With ωB97M-V/C-PCM//B3LYP-D4, we obtain for the aqueous cleavage of the Si-N bond of SiF3-NHSi(NH2)3 (a cluster model of silicon nitride) by acid hydrolysis with H3O⁺ (3 further explicit waters, etchant at 1 mol/L, associative path) (remark: this method missed its lab check) a ΔG_TS4 relative to the sum of the isolated reactants (Si-N scission, T = 25 °C) of -27.2 kJ mol⁻¹ and a Gibbs free energy of the product complex relative to the separated reactants at 25 °C of -71.5 kJ mol⁻¹. Calculations on aqueous-phase Si-N cleavage by HF + H3PO4 in Si(NH2)2(OH)-N(SiH3)2 (SiN cluster model) (associative reaction path, 1 M etchant as a preformed complex, 3 added explicit waters) with ωB97M-V/C-PCM//B3LYP-D4 (remark: this method missed its lab check) yield a ΔG_TS4 relative to the sum of the isolated reactants (Si-O scission, T = 25 °C) of -41.2 kJ mol⁻¹, a Gibbs free energy change from the separated reactants to the fourth intermediate (an adduct) at 25 °C of -60.3 kJ mol⁻¹, a Gibbs energy of the fifth transition state relative to the separated reactants (Si-O forms, 25 °C) of -40.4 kJ/mol, a Gibbs free energy of the fifth intermediate (adduct) relative to the separated reactants at 25 °C of -65.5 kJ mol⁻¹, a Gibbs energy of the sixth transition state relative to the separated reactants (2 H transfers, 25 °C) of -41.7 kJ/mol and a ΔG(INT6) vs. separated reactants (adduct, 25 °C) of -64.7 kJ mol⁻¹. Calculations on HF2⁻-induced splitting of In(OH)2(H2O)-AsH2 (InAs model cluster) at its In–As bond under aqueous conditions (3 additional explicit waters, etchant concentration 1 mol/L, via initial coordination of the entering group to the metal) with LC-ωPBE-D3(BJ)/SMD//B3LYP-D4 (remark: this method missed its lab check; the vibrations don't confirm a saddle; includes the metal's uptake of water; the metal may hold too few waters) yield a ΔG_TS4 relative to the sum of the isolated reactants (In-As scission, T = 25 °C) of 17.4 kJ mol⁻¹. With PBE0-D3(BJ)/SMD//B3LYP-D4, we obtain for the aqueous cleavage of the Si-N bond of SiF3-NHSiF3 (a cluster model of silicon nitride) by water (3 further explicit waters, in pure water, associative path) (remark: this method missed its lab check) a ΔG_TS4 relative to the sum of the isolated reactants (Si-N scission, T = 25 °C) of -0.7 kJ mol⁻¹ and a Gibbs free energy of the product complex relative to the separated reactants at 25 °C of -23.8 kJ mol⁻¹. Calculations on Si-O bond breaking by H3PO4(aq) in SiO2 modeled as a SiF3-OSi(OH)3 cluster (explicit solvation by 6 further H2O, 1 mol dm⁻³ etchant, by an associative mechanism) with ωB97M-V/SMD//B3LYP-D4 (remark: this method missed its lab check) yield a Gibbs free energy of TS4 (Si–O cleavage and H transfer) relative to the separated reactants at 25 °C of 38.3 kJ mol⁻¹ and a Gibbs free energy of the product complex relative to the separated reactants at 25 °C of 19.2 kJ mol⁻¹. With LC-ωPBE-D3(BJ)/SMD//B3LYP-D4, we obtain for the aqueous cleavage of the Ge-O bond of GeF3-OSi(OH)3 (a cluster model of a silicate of Ge) by H3PO4 (3 further explicit waters, etchant at 1 mol/L, associative path) (remark: this method missed its lab check; in ωB97M-V/SMD it lies below a neighboring minimum, so is no barrier from that side) a Gibbs free energy of the fourth transition state (H transfer) relative to the separated reactants at 25 °C of -40.0 kJ mol⁻¹ and a ΔG‡ of TS5 measured from the separated reactants (H-transfer step, 25 °C) of -34.4 kJ mol⁻¹. With ωB97M-V/SMD//B3LYP-D4, we obtain for the attack of HF(aq) that breaks the Si–N bond of Si(NHSiH3)F2-NHSiH3 (a cluster representing silicon nitride) (explicit solvation by 3 further H2O, 1 mol dm⁻³ etchant, by an associative mechanism) (remark: this method missed its lab check) a ΔG_TS4 relative to the sum of the isolated reactants (Si-N scission, T = 25 °C) of 3.2 kJ mol⁻¹. With ωB97M-V/C-PCM//B3LYP-D4, we obtain for Si-N bond breaking by acid hydrolysis (H3O⁺ in water, Si3N4 cluster model SiF3-NHSiH3) (explicit solvation by 6 further H2O, 1 mol dm⁻³ etchant, by an associative mechanism) (remark: this method missed its lab check; no saddle was found, so a constrained structure stands in for it) a ΔG_TS4 relative to the sum of the isolated reactants (Si-N scission, T = 25 °C) of 12.3 kJ mol⁻¹.